Calculated properties

bare Mo(110) slab, surface Mo atom (bonded to 10 Mo, and to S of the adsorbate; level with the adsorbate-free surface's top heavy atom; one of 3 alike) beside reacted SOCl2 (split into S (on Mo), O (on Mo) and 2 × Cl (on Mo)), adsorption density 0.89 nm⁻² by RPBE ΔSCF on r2SCAN+rVV10 geometries (remark: other products may be lower) -> Mo 3d5/2 binding energy (referenced to the Fermi level, calibrated to one measured line) 227.77 eV, Mo 3d5/2 binding energy shift relative to the substrate peak -0.12 eV